Calculations on Li₂PbSiO₄ (space group Pmmm, no. 47) with PBE+D3(BJ) yield a formation enthalpy of -1.73 eV per atom.